First-principles data

Task: estimate the rVV10 result for C<sub>6</sub>N<sub>6</sub>O<sub>3</sub> (space group P2<sub>1</sub>/c, no. 14).
Answer: calculated band gap E<sub>g</sub> 3.52 eV